Compound  Space group  System  Theory  Remark  Result
MgRuNiAl  F-43m, no. 216  (110) surface plane, 4.2 Å film  optB88-vdW  -  mean density of states in a window of roughly ±0.2 eV centred on E_F 1.272 states/eV per atom
Pd13Si2  P-1, no. 2  (100) surface plane, 9.7 Å film  vdW-DF2  -  mean density of states in a window of roughly ±0.2 eV centred on E_F 0.909 states/eV per atom
V4W5  C2/m, no. 12  (001) surface plane, 6.5 Å film  HSE12s  -  mean density of states in a window of roughly ±0.2 eV centred on E_F 0.690 states/eV per atom
Ag3CuIn3  P6_3/mmc, no. 194  (10-10) surface plane, 14.4 Å film  rev-vdW-DF2  -  mean density of states in a window of roughly ±0.2 eV centred on E_F 0.364 states/eV per atom
cuprous oxide  P4_32_12, no. 96  (101) surface plane, 3.5 Å film  DFT (r2SCAN)  -  mean density of states in a window of roughly ±0.2 eV centred on E_F 0.666 states/eV per atom
IrRhNi2Al4  P4/mmm, no. 123  (110) surface plane, 8.3 Å film  DFT (r2SCAN)  doubtful  mean density of states in a window of roughly ±0.2 eV centred on E_F 0.408 states/eV per atom
Ca3PdNi  P2_1/m, no. 11  (010) surface plane, 4.2 Å film  DFT (PBEsol)  -  mean density of states in a window of roughly ±0.2 eV centred on E_F 0.596 states/eV per atom
manganese disilicide  I4/mmm, no. 139  (001) surface plane, 3.7 Å film  DFT-LDA  -  mean density of states in a window of roughly ±0.2 eV centred on E_F 1.153 states/eV per atom; spin polarisation in the vicinity of the Fermi level -2.31 %; largest single-site spin moment (m_max) 1.988 μ_B; MAE (positive for easy axis) 0.089 meV/atom; MCA energy per film area (positive: easy axis, negative: easy plane) 0.455 mJ/m²; μ_orb of the most magnetic element 0.013 μ_B
SrCaAuAg  -  thin (110)-oriented layer, about 8 Å thick, with Hg for the outermost Ag  MS-PBEl  -  mean density of states in a window of roughly ±0.2 eV centred on E_F 0.807 states/eV per atom
Ni2Cu3Al3  P-62m  -  DFT-LDA  doubtful: the k-mesh, or the interpolation on it, may be too coarse  mean density of states in a window of roughly ±0.2 eV centred on E_F 0.275 states/eV per atom
CoPdSb2  P-3m1, no. 164  (10-10) surface plane, 17.1 Å film  DFT (PBEsol)  -  mean density of states in a window of roughly ±0.2 eV centred on E_F 0.632 states/eV per atom
La2PdAl6  -  thin (10-10)-oriented layer, about 10 Å thick (on the ordered crystal's own axes), with Ga for the outermost Al  hybrid DFT (HSE06)  -  mean density of states in a window of roughly ±0.2 eV centred on E_F 0.342 states/eV per atom